Formula  Symmetry  System  Method  Result
Co-Ni-Cu compound CoNi2Cu  R3m, no. 160  -  MACE-MPA-0 (machine-learned potential)  lowest ω_opt(Γ) (< 0 if imaginary) 91.59 cm-1
LaNiBN  P4/nmm  +1.6% biaxial strain in the (110) plane  DFT (PBEsol)  perpendicular strain ε⊥ along the (110) normal -1.113 %
Ga-Al-Bi compound GaAl2Bi3  Imm2, no. 44  -  r2SCAN meta-GGA  mean atomic volume 32.2 Å³/atom
ordered Al0.5Ga1.5O3  Cm, no. 8  +2% biaxial strain in the (010) plane  DFT (PBEsol)  a-axis lattice constant 12.39 Å; b 2.976 Å; c-axis length 5.892 Å; ρ 5.231 g/cm³; avg. NN distance rNN 1.876 Å; minimum distance from O to its nearest neighbors 1.844 Å